Calculated properties

At the GGA-PBEsol level, Rb₃WO₄F (I4/mcm) shows a calculated least direct gap of 4.98 eV.

At the r²SCAN level, AcCuO₂ (R3̄m) shows a mean surface energy of the equilibrium shape of 0.62 J/m², a share of the equilibrium shape on its main form of face of 89 %, a flatness of the equilibrium shape of 1, an elongation of the equilibrium shape of 1.49, a sphericity of the equilibrium shape of 0.83 and a formation energy of a 5 nm particle of -2.346 eV per atom.

At the VASP (PBEsol with hybrid band edges) level, GaP incorporating 24% GaAs and 10^17.25 beryllium atoms per cm³, grown at 800 °C with anion share 0.22 under a hydrogen pressure of 10^−1 bar and subsequently heat-treated at 550 °C shows a log10 of the holes per cm³ of 17.22, an acceptor level of 0.0347 eV and a supersaturation of -0.834 eV.

According to r²SCAN, SrPtP (P2₁3) has a density of 7.96 g/cm³, a cohesive energy of 4.88 eV/atom and a states at Fermi level of 0.225 per eV per atom.

At the a fit to the RPA's screening (on r2SCAN's bands) level, MgIBr (P3̄m1) shows an inverse range of the screening of 1.19 Å⁻¹.

At the HSE level, PbHf₃Si₄O₁₆ (P4̄m2) shows a calculated band gap of 3.5 eV.

At the HSE level, BiCuTeSe (P6₃mc) shows a calculated least direct gap of 0.64 eV.

According to r²SCAN, K₂MgCl₄ (I4/mmm) has a volume of 27 Å³ per atom.

According to GGA-PBE, the (10-13) surface of BaAuGe (P63/mmc) has a surface energy of 0.6 J/m².

At the GGA-PBEsol level, W4TcP5 (Cm) shows a volume of 14 Å³ per atom.

According to r²SCAN, Rb₂B₉C₂N₇ (Amm2) has a volume of 14 Å³ per atom.

At the r2SCAN with independent particles and HSE06's gap, at long wavelengths level, PbLu₃V₄O₁₆ (I4̄) (gap: HSE06, wavelength: 589, thickness: 500) shows a long-wave refractive index by independent particles of 2.21 and a long-wave birefringence by independent particles of 0.150.

At the r²SCAN level, CaPtH₄ (I4/mcm) shows an energy of formation of -0.5 eV per atom.

At the r²SCAN level, CaMgSn₂O₆ (R3) shows a calculated least direct gap of 3.18 eV.

According to VASP (HSE06, coarse mesh), GaSb at +0.3% strain has a radiative coefficient B of 1.56 10⁻¹⁰ cm³/s, a log10 of the direct electron Auger coefficient Cn of -29.84 cm⁶/s, a log10 of the direct hole Auger coefficient Cp of -28.81 cm⁶/s and a height of the lowest X or L valley of 0.201 eV.

At the VASP (PBEsol) level, a solid solution of 45% Ge in Si grown at 600 °C and containing 10^15.1 Ga dopant atoms per cm³ (remark: in holes, at the solubility limit) shows a log10 of the doping limit per cm³ of 20.22.